crystal	space group	case	functional	remark	result
intermetallic LiPrTl2	#166	(10-10) plane strained biaxially by -3.6%, remaining dimensions unchanged	MACE-MPA-0 (machine-learned potential)	-	energy relative to the unstrained cell 19.19 meV/atom; mean in-plane stress, positive in tension -3.507 GPa
trigonal Te	-	-2.25% (0001) biaxial strain	r2SCAN+rVV10	-	energy relative to the unstrained cell 3.419 meV/atom; mean in-plane stress, positive in tension -0.705 GPa
Cu2NF	P-4m2	+3.6% uniaxial strain along [110], other dimensions held	SevenNet-0 (machine-learned potential)	-	energy relative to the unstrained cell 3.418 meV/atom; uniaxial stress, positive in tension 2.576 GPa
In2Ga3N5	R3m	+2% biaxial strain in the (0001) plane	GFN1-xTB (tight binding)	-	energy relative to the unstrained cell 5.898 meV/atom; mean in-plane stress, positive in tension 3.154 GPa
Li2Cd2NP	#160	strained +1.5% in shear between [0001] and [11-20]	MACE-MPA-0 (machine-learned potential)	-	energy relative to the unstrained cell 0.342 meV/atom; shear stress 0.456 GPa
Hg6SeS2Te3	#157	-0.75% (10-10) biaxial strain	Stillinger-Weber (force field)	-	energy relative to the unstrained cell 0.721 meV/atom; mean in-plane stress, positive in tension -0.527 GPa
lanthanum hafnium titanium oxide (La4HfTi3O14)	#166	-1.2% (0001) biaxial strain	PET-MAD-S 1.6+D3(BJ) (machine-learned potential)	-	energy relative to the unstrained cell 3.866 meV/atom; mean in-plane stress, positive in tension -4.094 GPa
SnGeO4	#109	+3% (001) biaxial strain	PET-MAD-S 1.6 (machine-learned potential)	-	energy relative to the unstrained cell 18.14 meV/atom; mean in-plane stress, positive in tension 8.437 GPa
WMo3S7Se	#156	+2% (0001) biaxial strain	PBE+D3(BJ)	-	energy relative to the unstrained cell 11.79 meV/atom; mean in-plane stress, positive in tension 5.189 GPa
Cd3S2Se	P3m1	+0.75% biaxial strain in the (0001) plane	PET-OMAD-S (machine-learned potential)	-	energy relative to the unstrained cell 0.868 meV/atom; mean in-plane stress, positive in tension 0.702 GPa
Mn2CoNi	P2/m	-2.4% biaxial strain in the (001) plane	SevenNet-0 (machine-learned potential)	-	energy relative to the unstrained cell 14.07 meV/atom; mean in-plane stress, positive in tension -10.05 GPa
type-VIII clathrate Si	-	[001] axis strained by +3.6%, remaining dimensions unchanged	DFT-PBE	-	energy relative to the unstrained cell 12.82 meV/atom; uniaxial stress, positive in tension 5.081 GPa
h-BN	-	uniaxially strained by +2.4% along [1-100]	DFT (LDA)	-	energy relative to the unstrained cell 13.03 meV/atom; uniaxial stress, positive in tension 20.06 GPa
alpha-KBH4	#216	uniaxially strained by -2% along [110]	SevenNet-l3i5 (machine-learned potential)	-	energy relative to the unstrained cell 0.288 meV/atom; uniaxial stress, positive in tension -0.369 GPa
sodium silver chloride (Na3Ag2Cl5)	#12	uniaxially strained by +1.5% along [001]	PET-OMat-S (machine-learned potential)	-	energy relative to the unstrained cell 0.471 meV/atom; uniaxial stress, positive in tension 0.452 GPa
molybdenum rhenium sulfide (Mo3ReS8)	#187	+2% (0001) biaxial strain	PBE+D3(BJ)	-	energy relative to the unstrained cell 7.311 meV/atom; mean in-plane stress, positive in tension 3.846 GPa
manganese zinc titanium oxide (MnZnTiO4)	#74	[001] axis strained by +1.5%, remaining dimensions unchanged	rigid-ion Morse (force field)	-	energy relative to the unstrained cell 1.663 meV/atom; uniaxial stress, positive in tension 3.115 GPa
indium aluminum nitride (InAl2N3)	#156	uniaxially strained by -3% along [1-100]	PET-MAD-S 1.6+D3(BJ) (machine-learned potential)	-	energy relative to the unstrained cell 8.541 meV/atom; uniaxial stress, positive in tension -7.479 GPa
Pb2ZrSnO6	Amm2	-1% biaxial strain in the (100) plane	MACE-MPA-0 (machine-learned potential)	-	energy relative to the unstrained cell 2.155 meV/atom; mean in-plane stress, positive in tension -2.400 GPa
ZrPt2NiSi4	Pm	+2.4% uniaxial strain along [001], other dimensions held	PET-OMat-S (machine-learned potential)	-	energy relative to the unstrained cell 5.196 meV/atom; uniaxial stress, positive in tension 4.214 GPa
β-Mg2P2O7	C2/m	+1.6% biaxial strain in the (001) plane, other dimensions held	DFT-PBEsol	doubtful	energy relative to the unstrained cell 3.811 meV/atom
lead tin oxide (PbSnO2)	#160	+3% (0001) biaxial strain	DFT (LDA)	-	energy relative to the unstrained cell 10.88 meV/atom; mean in-plane stress, positive in tension 3.051 GPa
Ba2PCl	R-3m	+4.5% uniaxial strain along [1-100], other dimensions held	PET-OMat-S (machine-learned potential)	-	energy relative to the unstrained cell 11.47 meV/atom; uniaxial stress, positive in tension 2.195 GPa
ruthenium iridium silicide (RuIrSi4)	#166	+1% (0001) biaxial strain	PET-MAD-S 1.6 (machine-learned potential)	doubtful: it relaxed to a cell whose proportions differ from the given one's by over 8%	energy relative to the unstrained cell 2.392 meV/atom; mean in-plane stress, positive in tension 2.369 GPa
ZnSiO3	#44	-1.2% (100) biaxial strain	rigid-ion Morse (force field)	-	energy relative to the unstrained cell 3.079 meV/atom; mean in-plane stress, positive in tension -4.643 GPa
Cd3ZnTe2Se2	Cmm2	-0.75% uniaxial strain along [010]	Stillinger-Weber (force field)	-	energy relative to the unstrained cell 0.355 meV/atom; uniaxial stress, positive in tension -0.515 GPa
Rb2MnF6	Fm-3m	-1.6% biaxial strain in the (111) plane	PET-OMat-S+D3(BJ) (machine-learned potential)	-	energy relative to the unstrained cell 0.951 meV/atom; mean in-plane stress, positive in tension -0.551 GPa
barium strontium zirconium oxide (BaSrZr2O6)	#63	+0.8% (001) biaxial strain	DFT-r2SCAN	-	energy relative to the unstrained cell 1.655 meV/atom; mean in-plane stress, positive in tension 2.563 GPa
Sr2NCl	#166	(0001) plane strained biaxially by +2%, remaining dimensions unchanged	CHGNet 0.3.0+D3(BJ) (machine-learned potential)	-	energy relative to the unstrained cell 5.788 meV/atom; mean in-plane stress, positive in tension 1.895 GPa
Mg2Cd2SSeTe2	#25	-0.5% (001) biaxial strain	PET-OMat-S (machine-learned potential)	-	energy relative to the unstrained cell 0.202 meV/atom; mean in-plane stress, positive in tension -0.212 GPa
BaSrHfTiO6	F-43m	-2.25% biaxial strain in the (001) plane, other dimensions held	DFT-PBEsol	-	energy relative to the unstrained cell 20.31 meV/atom; mean in-plane stress, positive in tension -11.37 GPa
ZrPCl	#156	-0.8% (0001) biaxial strain	PBE+D3(BJ)	-	energy relative to the unstrained cell 1.262 meV/atom; mean in-plane stress, positive in tension -1.022 GPa